Simulation summary

Q: What does PET-OMat-S (machine-learned potential) give for Sn2PbCdZnSe5 (space group Cm)?
A: The formation energy is -0.5 eV/atom.

Task: estimate the DFT-PBEsol result for β-silicon nitride.
Answer: calculated smallest direct gap 4.232 eV
In the lab, Si3N4 (c (cubic), Fd-3m) shows a band gap of 4.8 eV.